Relaxed structures from a DFT study of a regular As-As bond near the interface of Al2O3 on As-terminated In0.5Ga0.5As(001)

They can include metastable forms and reference structures, such as a clean host or a free molecule. Learned potentials proposed many of the starting structures, and made any amorphous part.

A reaction's end (Al58As56Ga24H7In24NO81), relaxed in r2SCAN:
251
Lattice="11.849 0 0 0 11.7451 0 -0.5169 -0.4714 31.2563" pbc="T T T"
As 0.913 0.752 0.214
As 4.131 4.715 0.214
As 7.947 2.086 0.256
As 8.1 7.745 0.253
As 10.628 4.838 0.397
H 5.239 5.736 0.425
As 0.652 6.502 0.498
As 3.442 9.361 0.647
As 9.576 9.707 0.647
In 11.778 2.761 1.562
In 5.767 8.723 1.558
Ga 2.62 11.479 1.605
In 5.699 2.941 1.688
Ga 8.5 0.011 1.751
Ga 2.599 5.717 1.903
Ga 8.979 5.944 1.852
In 11.666 8.612 1.884
As 4.072 1.312 3.012
As 10.056 1.395 3.112
As 7.358 4.425 3.109
As 4.151 7.197 3.184
As 7.218 10.184 3.207
As 1.385 4.122 3.296
As 1.36 10.143 3.3
As 10.102 7.292 3.51
Ga 8.653 2.839 4.572
In 5.613 11.667 4.638
Ga 2.809 2.729 4.673
In 5.676 5.718 4.687
Ga 2.766 8.646 4.67
In 11.548 11.623 4.667
In 11.678 5.646 4.771
Ga 8.61 8.757 4.758
As 1.375 1.304 6.121
As 7.275 1.373 6.07
As 4.076 10.162 6.139
As 4.122 4.212 6.158
As 9.975 4.239 6.155
As 1.403 7.197 6.158
As 7.237 7.239 6.152
As 9.986 10.191 6.193
Ga 8.613 -0.079 7.589
In 5.711 2.775 7.638
In 11.623 2.782 7.59
Ga 2.738 5.71 7.585
Ga 8.616 5.762 7.589
In 5.66 8.706 7.636
In 11.605 8.665 7.603
Ga 2.704 11.595 7.617
As 4.079 1.316 9.089
As 9.998 1.341 9.053
As 1.349 4.283 9.052
As 7.264 4.306 9.081
As 4.06 7.187 9.053
As 9.973 7.219 9.071
As 1.335 10.142 9.084
As 7.267 10.197 9.071
In 11.581 -0.122 10.54
Ga 2.712 2.82 10.513
Ga 8.654 2.83 10.493
In 11.556 5.717 10.52
Ga 2.683 8.627 10.515
Ga 8.611 8.718 10.539
In 5.683 -0.124 10.589
In 5.622 5.74 10.557
As 1.307 1.411 11.97
As 7.291 1.426 11.99
As 10.002 4.222 12.013
As 4.048 4.253 12.048
As 1.284 7.181 11.987
As 7.208 7.24 11.985
As 4.082 10.065 11.953
As 9.992 10.175 12.022
Ga 2.711 -0.135 13.268
Ga 8.674 -0.004 13.448
Ga 8.564 5.708 13.354
In 5.715 2.843 13.54
Ga 2.586 5.681 13.466
In 11.564 8.657 13.484
In 11.61 2.829 13.581
In 5.622 8.646 13.558
As 4.049 1.259 14.769
As 9.842 7.146 14.821
As 1.31 10.297 14.768
As 7.262 10.306 14.818
As 3.888 7.135 14.932
As 7.255 4.417 15.029
As 10.036 1.379 15.096
As 1.304 4.283 15.143
Ga 8.602 8.801 16.198
Ga 2.738 8.942 16.224
In 5.54 -0.167 16.367
Ga 2.718 2.541 16.407
Ga 8.63 2.934 16.465
In 5.457 5.719 16.516
In 11.392 5.813 16.45
In -0.193 -0.163 16.577
As 0.456 8.117 17.417
As 6.482 7.969 17.508
H 8.391 0.298 17.694
As 4.538 3.509 17.7
As 2.053 0.568 17.758
As 7.287 1.339 17.777
As 4.576 9.619 17.839
As 10.37 9.575 17.777
As 9.987 4.463 18.246
H 2.301 6.415 18.177
H 3.75 6.648 18.855
H 0.571 7.844 18.902
N 2.753 6.78 19.012
H 2.622 7.788 19.003
Al 3.062 3.844 19.487
O 9.621 -0.228 19.749
O 1.446 4.527 19.731
O 6.926 5.882 19.82
Al -0.131 3.698 19.852
Al 6.951 7.82 19.899
O 0.026 1.92 19.987
Al 8.681 5.697 19.976
Al 1.601 1.015 20.093
Al 7.502 1.715 20.213
O 6.971 9.597 20.18
O 4.576 0.302 20.335
O 8.821 7.478 20.391
Al 10.426 1.042 20.522
O 9.164 2.331 20.53
Al 8.379 10.638 20.515
O 2.807 2.406 20.648
O 3.939 5.017 20.611
O 6.123 2.75 20.734
Al 5.696 10.802 20.688
Al 4.539 1.896 20.845
Al 2.218 5.93 20.834
Al 5.544 5.698 20.903
O 7.184 0.139 20.991
O 5.504 7.478 21.097
O 1.195 -0.153 21.305
O 0.452 6.431 21.502
O 2.734 7.533 21.524
O 11.182 3.876 21.574
O 8.787 4.96 21.608
Al 9.907 8.23 21.661
O -0.25 8.885 21.867
O 9.182 9.855 21.882
Al 9.383 3.327 22.021
Al 4.241 8.29 22.08
O 4.808 10.012 22.063
O 10.551 0.732 22.291
O 2.05 4.813 22.402
O 6.309 5.114 22.431
Al 1.156 7.835 22.412
Al 0.694 10.388 22.409
O 4.447 2.647 22.538
Al 6.224 3.317 22.48
Al 0.27 5.03 22.552
O 7.841 2.548 22.656
Al 2.764 3.276 22.758
Al 7.982 5.894 22.935
O 9.339 7.16 22.991
O 1.961 9.4 23.101
Al 9.777 10.844 23.229
Al -0.374 1.857 23.327
O 1.296 2.468 23.305
Al 4.837 10.972 23.615
O 10.145 2.985 23.671
O 5.932 0.747 23.754
O 4.183 7.721 23.783
O 11.444 10.726 23.845
O 8.515 0.019 24.02
Al 7.519 1.476 24.025
O 3.577 0.514 24.133
O 1.295 7.254 24.101
O 7.151 7.061 24.243
O 6.164 3.148 24.329
O -0.343 5.16 24.263
Al 4.672 1.946 24.441
O 8.374 4.849 24.392
O 6.181 10.008 24.401
O 9.098 9.439 24.54
O 3.269 3.335 24.625
Al 8.864 7.717 24.627
Al 2.632 8.55 24.588
Al 5.471 7.189 24.838
Al 10.03 4.289 24.882
O 3.813 9.971 24.883
O 0.033 1.407 25.005
Al 7.763 10.451 24.984
Al 6.747 4.617 25.122
Al 1.572 2.418 25.203
O 5.193 5.481 25.303
Al 0.885 6.013 25.322
Al -0.085 -0.274 25.409
Al 3.056 -0.289 25.688
O 7.935 1.657 25.82
Al 3.676 4.626 25.831
O 2.553 5.911 25.958
O 9.617 6.958 25.962
Al 5.362 9.86 26.021
O 1.397 10.754 25.962
O 1.017 3.736 26.22
O 2.495 1.326 26.28
O 4.973 1.98 26.27
O 2.273 8.442 26.34
O 9.914 3.454 26.44
O 5.391 8.104 26.36
O 10.364 0.048 26.491
Al 9.563 1.669 26.609
O 7.152 10.284 26.62
Al 6.592 2.32 26.774
O 6.875 4.079 26.77
O 0.35 6.679 26.896
O 4.451 11.125 26.904
Al 10.654 7.531 27.228
O 11.182 9.24 27.263
Al 1.174 9.556 27.353
Al 3.533 2.038 27.546
O 3.546 3.858 27.468
Al 2.189 6.981 27.482
Al 1.142 3.673 27.97
Al 10.655 10.813 27.994
Al 5.249 7.625 28.087
Al 9.732 3.716 28.296
O 3.876 6.532 28.275
Al 7.717 10.03 28.285
O 9.407 1.944 28.377
O 6.924 2.015 28.441
Al 6.796 4.839 28.361
O 6.627 6.573 28.437
O 8.414 8.473 28.397
O 0.492 11.119 28.388
O 1.871 2.136 28.61
O -0.458 4.112 28.679
O 1.721 5.299 28.709
O 1.797 8.439 28.673
O 9.082 11.124 28.73
Al 4.776 11.222 28.672
O 8.507 4.918 28.761
O 10.381 6.766 28.827
O 4.727 9.164 28.814
O 4.476 1.343 28.918
Al 3.653 4.895 28.993
O 6.572 11.175 29.043
Al 8.475 6.862 29.093
Al 8.035 0.815 29.225
O 5.458 4.099 29.233
O 2.995 11.044 29.199
Al -0.049 5.74 29.346
Al 1.569 0.465 29.353
Al 3.074 9.279 29.6
Al 5.697 2.355 29.714
H 9.486 9.447 30.477

A reaction's end (Al58As56Ga24H7In24NO81), relaxed in r2SCAN:
251
Lattice="11.849 0 0 0 11.7451 0 -0.5169 -0.4714 31.2563" pbc="T T T"
As 0.918 0.73 0.213
As 4.137 4.703 0.209
As 7.967 2.084 0.266
As 8.108 7.737 0.253
As 10.626 4.806 0.396
H 5.246 5.719 0.436
As 0.648 6.477 0.511
As 3.45 9.338 0.637
As 9.589 9.693 0.651
In 11.782 2.735 1.57
In 5.769 8.708 1.568
Ga 2.623 11.449 1.607
In 5.704 2.916 1.696
Ga 8.512 -0.008 1.757
Ga 8.982 5.917 1.849
Ga 2.605 5.692 1.907
In 11.666 8.586 1.899
As 4.077 1.282 3.008
As 10.066 1.369 3.117
As 7.363 4.401 3.111
As 4.159 7.171 3.182
As 7.231 10.161 3.209
As 1.396 4.094 3.297
As 1.367 10.114 3.304
As 10.103 7.258 3.513
Ga 8.661 2.81 4.577
In 5.622 11.642 4.641
Ga 2.818 2.698 4.676
In 5.682 5.693 4.692
Ga 2.775 8.615 4.674
In 11.555 11.591 4.675
In 11.688 5.616 4.776
Ga 8.617 8.725 4.765
As 1.388 1.27 6.119
As 7.288 1.341 6.072
As 4.086 10.13 6.134
As 4.134 4.178 6.157
As 9.988 4.204 6.153
As 1.418 7.161 6.161
As 7.245 7.208 6.155
As 9.998 10.154 6.197
In 5.729 2.749 7.642
In 11.635 2.744 7.591
Ga 2.752 5.669 7.595
Ga 8.627 5.724 7.588
In 11.624 8.63 7.609
In 5.669 8.678 7.638
Ga 2.716 11.559 7.618
Ga 8.621 11.626 7.596
As 4.096 1.281 9.077
As 10.015 1.299 9.051
As 1.367 4.231 9.056
As 7.287 4.27 9.088
As 4.082 7.149 9.051
As 9.992 7.174 9.059
As 1.357 10.103 9.088
As 7.272 10.161 9.076
Ga 2.736 2.766 10.521
Ga 8.68 2.785 10.5
In 11.565 5.663 10.514
Ga 2.709 8.583 10.521
Ga 8.621 8.662 10.525
In 11.597 11.582 10.544
In 5.691 -0.146 10.596
In 5.65 5.715 10.564
As 1.337 1.346 11.983
As 7.297 1.404 11.997
As 4.076 4.208 12.035
As 10.023 4.174 12.023
As 1.297 7.127 11.963
As 7.26 7.184 11.995
As 4.098 10.039 11.956
As 9.987 10.129 11.995
Ga 2.678 11.513 13.32
Ga 8.67 -0.054 13.429
Ga 8.561 5.608 13.409
Ga 2.639 5.658 13.443
In 11.558 8.606 13.438
In 5.683 8.638 13.527
In -0.199 2.78 13.575
In 5.793 2.895 13.569
As 4.143 1.196 14.708
As 3.987 7.107 14.841
As 9.907 7.068 14.803
As 1.385 10.049 14.789
As 7.38 10.192 14.855
As 10.062 1.322 15.074
As 1.36 4.227 15.146
As 7.198 4.485 15.143
In 5.729 -0.163 16.321
Ga 2.875 2.517 16.311
Ga 8.636 8.566 16.308
Ga 8.621 2.915 16.379
In -0.272 11.303 16.378
In 11.418 5.743 16.462
Ga 2.68 8.448 16.503
In 5.213 5.961 16.869
As 6.536 8.122 17.472
As 0.406 7.99 17.575
As 3.607 10.529 17.558
H 8.483 0.301 17.732
As 1.891 0.576 17.722
As 4.594 3.477 17.748
As 7.37 1.327 17.804
N 3.356 7.068 17.907
As 10.36 9.484 17.864
H 2.61 6.378 17.997
As 9.973 4.465 18.267
H 3.461 7.494 18.827
H 0.698 7.669 19.028
H 3.797 10.209 19.029
Al 3.068 3.97 19.437
O 9.698 -0.156 19.749
O 1.467 4.694 19.756
O 6.909 5.953 19.829
Al 6.956 7.916 19.827
O 0.085 2.003 19.939
Al -0.123 3.8 19.861
Al 8.663 5.759 19.957
Al 1.632 1.071 20.102
Al 7.549 1.78 20.233
O 6.98 9.703 20.193
O 4.682 0.379 20.34
O 8.82 7.532 20.397
Al 10.48 1.125 20.518
O 2.806 2.464 20.54
Al 8.444 10.698 20.479
O 9.204 2.393 20.551
O 3.878 5.176 20.572
Al 4.56 2.01 20.73
O 6.168 2.824 20.719
Al 5.807 10.927 20.821
Al 5.517 5.819 20.88
Al 2.192 5.869 21.044
O 7.295 0.219 21.063
O 5.474 7.591 21.059
O 1.221 -0.102 21.295
O 2.695 7.555 21.409
O 11.212 3.892 21.606
O 8.789 5.014 21.605
O 0.448 6.421 21.602
Al 9.902 8.273 21.652
O -0.241 8.923 21.841
O 9.207 9.907 21.868
Al 9.387 3.389 22.036
Al 4.195 8.368 22.037
O 4.806 10.088 22.076
O 10.585 0.795 22.293
O 6.278 5.188 22.41
Al 1.142 7.886 22.389
Al 0.706 10.43 22.384
O 4.436 2.714 22.474
Al 6.216 3.384 22.462
O 2.045 4.808 22.518
Al 0.239 5.03 22.641
O 7.844 2.62 22.667
Al 2.783 3.277 22.858
Al 7.967 5.952 22.919
O 9.346 7.204 22.993
O 2.003 9.432 23.035
Al 9.786 10.889 23.216
O 1.304 2.47 23.35
Al -0.384 1.907 23.361
Al 4.835 11.022 23.637
O 5.939 0.794 23.74
O 10.151 3.058 23.696
O 4.158 7.757 23.735
O -0.39 10.753 23.825
O 8.531 0.067 24.019
Al 7.528 1.521 24.014
O 1.289 7.338 24.092
O 3.587 0.559 24.157
O 7.141 7.125 24.219
O 6.14 3.198 24.312
O -0.352 5.213 24.329
O 8.351 4.905 24.394
O 6.191 10.071 24.409
Al 4.697 1.976 24.467
O 9.109 9.482 24.531
Al 8.863 7.76 24.623
Al 2.635 8.604 24.577
O 3.293 3.34 24.658
Al 5.455 7.229 24.8
Al 9.999 4.353 24.925
O 3.818 10.004 24.878
O 0.007 1.424 25.032
Al 7.781 10.497 24.989
Al 6.726 4.653 25.123
Al 1.558 2.406 25.256
O 5.174 5.526 25.291
Al 0.865 6.132 25.328
Al -0.096 -0.268 25.409
Al 3.066 -0.268 25.706
O 7.941 1.697 25.814
Al 3.665 4.661 25.847
O 1.4 10.764 25.937
O 2.519 5.926 25.951
O 9.622 6.994 25.955
Al 5.383 9.886 26.028
O 2.504 1.328 26.318
O 4.994 1.994 26.285
O 1.02 3.705 26.269
O 5.384 8.128 26.334
O 2.284 8.461 26.332
O 10.353 0.06 26.493
O 9.899 3.493 26.464
Al 9.574 1.698 26.61
O 7.175 10.293 26.624
Al 6.608 2.346 26.794
O 6.861 4.11 26.768
O 0.34 6.743 26.91
O 4.466 11.142 26.907
Al 10.625 7.576 27.254
O 11.187 9.276 27.271
Al 1.181 9.576 27.349
O 3.563 3.883 27.476
Al 2.186 7.003 27.495
Al 3.548 2.063 27.57
Al 1.147 3.683 28.006
Al 10.673 10.849 28.007
Al 5.251 7.644 28.065
Al 9.737 3.729 28.329
O 3.881 6.548 28.258
Al 7.746 10.038 28.288
O 9.427 1.952 28.382
Al 6.799 4.87 28.362
O 6.635 6.605 28.423
O 8.46 8.48 28.374
O 0.519 11.155 28.369
O 6.948 2.042 28.456
O 1.901 2.16 28.646
O -0.451 4.127 28.704
O 1.723 5.33 28.709
O 1.811 8.468 28.668
O 9.101 11.135 28.748
Al 4.798 11.241 28.677
O 8.507 4.938 28.765
O 10.386 6.778 28.842
O 4.742 9.181 28.8
O 4.504 1.362 28.925
Al 3.666 4.917 29.003
O 6.593 11.185 29.038
Al 8.483 6.877 29.109
Al 8.05 0.826 29.238
O 5.473 4.125 29.24
O 3.02 11.063 29.208
Al 1.591 0.48 29.37
Al -0.045 5.758 29.364
Al 3.094 9.296 29.601
Al 5.716 2.381 29.734
H 9.512 9.429 30.484

A reaction's end (Al58As56Ga24H7In24NO81), relaxed in HSE06:
251
Lattice="11.849 0 0 0 11.7451 0 -0.5169 -0.4714 31.2563" pbc="T T T"
As 7.971 2.137 0.2
As 4.181 4.75 0.21
As 0.91 0.739 0.255
As 8.129 7.776 0.289
As 10.675 4.867 0.397
H 5.28 5.785 0.39
As 0.684 6.53 0.489
As 9.619 9.721 0.645
As 3.472 9.37 0.683
In -0.024 2.791 1.559
In 5.755 2.961 1.649
In 5.814 8.761 1.561
Ga 2.67 11.508 1.614
Ga 8.55 0.044 1.721
Ga 2.647 5.755 1.888
Ga 9.03 5.954 1.861
In 11.72 8.635 1.872
As 4.147 1.337 2.993
As 10.109 1.418 3.094
As 7.409 4.428 3.092
As 4.221 7.218 3.172
As 7.286 10.209 3.196
As 1.448 4.145 3.281
As 1.411 10.156 3.295
As 10.175 7.307 3.499
In 5.686 -0.053 4.622
Ga 8.716 2.853 4.562
In 11.609 11.642 4.647
Ga 2.884 2.748 4.653
In 5.753 5.736 4.667
Ga 2.834 8.666 4.656
Ga 8.687 8.77 4.748
In 11.754 5.668 4.759
As 1.457 1.307 6.096
As 7.353 1.38 6.061
As 4.218 4.219 6.138
As 10.066 4.244 6.136
As 1.489 7.206 6.146
As 7.332 7.23 6.136
As 4.157 10.18 6.118
As 10.083 10.193 6.181
Ga 8.706 -0.078 7.567
In 5.807 2.792 7.626
In 11.719 2.787 7.56
Ga 2.845 5.722 7.563
Ga 8.723 5.758 7.589
In 5.754 8.713 7.583
In 11.708 8.673 7.596
Ga 2.792 11.609 7.611
As 10.115 1.331 9.022
As 1.457 4.281 9.01
As 4.198 7.189 9.022
As 7.363 10.176 9.024
As 4.19 1.327 9.079
As 7.378 4.29 9.085
As 10.102 7.208 9.069
As 1.445 10.135 9.089
In 5.803 -0.141 10.541
In 11.672 -0.134 10.53
Ga 8.784 2.797 10.488
Ga 2.826 2.85 10.492
In -0.144 5.702 10.508
In 5.759 5.759 10.542
Ga 2.844 8.628 10.497
Ga 8.709 8.705 10.501
As 1.423 1.412 11.916
As 7.431 1.345 11.968
As 10.15 4.199 11.986
As 4.182 4.286 12.031
As 1.489 7.141 11.955
As 7.353 7.23 11.99
As 4.25 10.06 11.954
As 10.056 10.16 11.993
Ga 2.852 -0.105 13.205
Ga 8.734 5.689 13.347
In -0.173 8.597 13.313
In 5.865 2.828 13.422
Ga 8.741 -0.087 13.522
Ga 2.796 5.722 13.539
In -0.11 2.79 13.554
In 5.813 8.661 13.574
As 1.361 10.277 14.553
As 4.248 1.252 14.695
As 10.143 7.073 14.756
As 7.436 4.285 14.926
As 4.135 7.21 15.035
As 7.443 10.171 15.015
As 10.159 1.338 15.082
As 1.46 4.229 15.101
Ga 2.705 9.007 16.09
Ga 2.98 2.597 16.29
Ga 8.983 8.618 16.272
In 5.647 -0.178 16.378
In -0.118 11.405 16.392
Ga 8.805 2.904 16.503
In 5.859 5.71 16.461
In 11.552 5.683 16.479
As 0.78 7.937 17.363
As 2.041 0.639 17.693
As 7.555 7.275 17.679
H 8.422 0.305 17.752
As 7.335 1.363 17.783
As 4.599 3.653 17.762
H 4.532 8.005 17.771
As 10.758 9.462 17.845
As 3.664 10.542 17.804
As 10.029 4.403 18.201
H 4.273 6.673 18.652
N 4.477 7.672 18.732
H 1.237 7.746 18.799
H 3.664 8.117 19.151
Al 3.022 4.001 19.467
Al 8.542 5.981 19.716
Al 6.235 7.911 19.671
O 9.545 11.386 19.746
Al -0.159 3.659 19.838
O 1.391 4.654 19.786
O 0.014 1.848 19.934
Al 1.621 1.006 20.096
O 6.741 6.177 20.131
O 6.701 9.608 20.084
Al 7.459 1.674 20.242
O 4.516 0.377 20.349
O 9.342 7.4 20.292
Al 10.387 0.932 20.479
O 9.145 2.225 20.524
O 2.759 2.468 20.511
Al 8.259 10.516 20.478
O 3.78 5.195 20.647
Al 4.481 1.991 20.788
O 6.1 2.739 20.761
Al 5.597 10.881 20.788
O 7.142 0.086 21.015
Al 2.048 5.828 21.095
Al 5.352 5.891 21.157
O 1.238 -0.172 21.3
O 5.176 7.637 21.295
O 8.684 4.898 21.398
O 2.507 7.518 21.435
O 11.15 3.807 21.554
O 0.319 6.358 21.704
Al 9.903 8.175 21.677
Al 9.327 3.322 21.931
O -0.296 8.911 21.927
O 9.071 9.776 21.87
O 4.647 10.132 22.125
Al 3.878 8.464 22.191
O 10.558 0.626 22.255
Al 0.677 10.392 22.404
O 4.358 2.699 22.507
Al 6.175 3.304 22.504
O 6.222 5.121 22.524
Al 1.017 7.822 22.463
O 7.799 2.536 22.648
O 1.95 4.761 22.554
Al 0.141 4.912 22.656
Al 7.989 5.775 22.754
Al 2.705 3.245 22.891
O 9.119 7.149 22.984
O 2.018 9.376 23.02
Al 9.716 10.741 23.21
Al 11.414 1.788 23.305
O 1.232 2.41 23.319
O 10.121 2.962 23.613
Al 4.766 11.039 23.675
O 5.888 0.8 23.766
O 3.977 7.736 23.845
O 11.397 10.66 23.856
O 8.484 -0.036 24.02
Al 7.515 1.445 24.003
O 3.541 0.566 24.207
O 1.123 7.4 24.191
O 6.094 3.224 24.346
O 8.359 4.822 24.266
O 11.425 5.152 24.343
O 6.094 10.046 24.427
Al 4.649 1.994 24.498
O 6.976 6.851 24.51
O 8.974 9.343 24.526
O 3.18 3.299 24.675
Al 8.694 7.609 24.664
Al 2.516 8.606 24.67
Al 9.94 4.238 24.856
Al 5.255 7.175 24.906
O 3.728 10.003 24.919
O -0.035 1.347 24.987
Al 6.654 4.85 25
Al 7.702 10.412 24.987
Al 1.485 2.35 25.254
O 4.965 5.475 25.313
Al -0.159 -0.324 25.419
Al 0.718 6.141 25.377
Al 3.005 -0.275 25.744
O 7.902 1.684 25.776
Al 3.499 4.623 25.866
O 2.367 5.904 25.989
O 9.558 6.961 25.988
O 1.339 10.728 25.966
Al 5.302 9.874 26.053
O 4.925 2.043 26.303
O 0.949 3.635 26.28
O 2.431 1.302 26.354
O 9.849 3.446 26.425
O 5.256 8.13 26.394
O 2.204 8.444 26.41
O 10.307 0.048 26.501
Al 9.51 1.67 26.602
O 7.102 10.245 26.627
Al 6.567 2.47 26.666
O 6.848 4.231 26.662
O 4.413 11.148 26.928
O 0.235 6.736 26.985
Al 10.512 7.588 27.294
O 11.118 9.276 27.302
Al 1.107 9.564 27.409
O 3.43 3.865 27.503
Al 2.093 6.98 27.545
Al 3.488 2.05 27.585
Al 1.106 3.664 28.01
Al 10.613 10.852 28.02
Al 5.169 7.648 28.118
O 6.898 2.078 28.337
Al 9.676 3.732 28.277
Al 6.753 4.905 28.288
O 3.805 6.544 28.287
Al 7.692 10.032 28.286
O 9.371 1.953 28.364
O 8.431 8.483 28.383
O 0.454 11.143 28.407
O 6.573 6.633 28.469
O 1.841 2.142 28.678
O 11.333 4.123 28.674
O 8.448 4.934 28.746
O 1.657 5.318 28.73
O 1.744 8.467 28.732
O 9.035 11.145 28.731
Al 4.745 11.248 28.69
O 4.689 9.19 28.848
O 4.458 1.363 28.938
O 10.304 6.78 28.884
Al 3.612 4.908 29.004
O 6.545 11.202 29.022
Al 8.422 6.881 29.134
Al 7.975 0.85 29.16
O 5.428 4.134 29.159
O 2.967 11.067 29.224
Al -0.118 5.751 29.339
Al 1.537 0.476 29.389
Al 5.705 2.403 29.641
Al 3.039 9.306 29.633
H 9.515 9.439 30.468
